Computed values

When ScCuTe2 (P3m1, No. 156) is calculated with PBE (remark: doubtful: the gap is so narrow that the bands may be inverted), the harmonic mean of the directional hole effective masses is 0.351 m_e.

We ran PBE+D3(BJ) on an atomically thin sheet of HfZr2Se6 (R-3, No. 148) (1-layer slab) and found that its harmonic mean of the directional hole effective masses is 0.173 m_e.

We ran LDA on Ga2TeS2 (P1, No. 1) and found that its harmonic mean of the directional hole effective masses is 0.916 m_e.

We ran r²SCAN on Cs2BrCl (Fm-3m) (remark: doubtful) and found that its harmonic mean of the directional hole effective masses is 1.359 m_e.

We ran WC on Zn2HfSnO6 (R3, No. 146) (remark: doubtful) and found that its harmonic mean of the directional hole effective masses is 3.836 m_e.

We ran GLLB-SC on Hf3S5Se (Cm) and found that its harmonic mean of the directional hole effective masses is 0.617 m_e.

When ScAl2BiO6 (R3, No. 146) is calculated with PBEsol, the harmonic mean of the directional hole effective masses is 1.499 m_e, the VRH shear modulus G is 96.23 GPa, the Hill-averaged Young's modulus is 242.5 GPa, the elastic constant C11 is 349.6 GPa, the elastic constant C12 is 147.6 GPa and the elastic constant C13 is 81.15 GPa.

When LaScO3 (lanthanum scandate) (C2/m, No. 12) is calculated with LDA, the harmonic mean of the directional hole effective masses is 2.174 m_e, the VRH shear modulus G is 44.33 GPa, the Hill-averaged Young's modulus is 120.9 GPa, the highest phonon frequency at q = 0 for the cell used in the calculation is 631.1 cm-1, the polycrystalline Poisson's ratio ν (Hill average) is 0.364 and the longitudinal wave velocity of the polycrystalline aggregate is 6.102 km s⁻¹.

When an atomically thin sheet of BN (boron nitride) (Fmm2, No. 42) (2-layer slab) is calculated with rev-vdW-DF2, the harmonic mean of the directional hole effective masses is 0.677 m_e.

When Na3AgLi4Se4 (P-43m, No. 215) is calculated with PBE, the harmonic mean of the directional hole effective masses is 0.592 m_e, the VRH shear modulus G is 12.67 GPa, the Hill-averaged Young's modulus is 33.54 GPa, the highest phonon frequency at q = 0 for the cell used in the calculation is 317.7 cm-1 and the ΔH_mix relative to NaLiSe (F-43m) and AgLiSe (F-43m) is 6.402 meV/atom.

When ScGa2Al3N6 (C2/m, No. 12) is calculated with PBEsol, the harmonic mean of the directional hole effective masses is 0.634 m_e, the VRH shear modulus G is 167.5 GPa, the Hill-averaged Young's modulus is 407.4 GPa, the highest phonon frequency at q = 0 for the cell used in the calculation is 705.1 cm-1 and the ΔH_mix relative to ScAlN2 (R-3m) and GaAlN2 (R-3m) is 5.704 meV/atom.

When BaPb3S4O12 (Pm) is calculated with PBEsol, the harmonic mean of the directional hole effective masses is 5.464 m_e and the ΔH_mix relative to PbSO3 (Pnma) and BaSO3 (Pnma) is 2.686 meV/atom.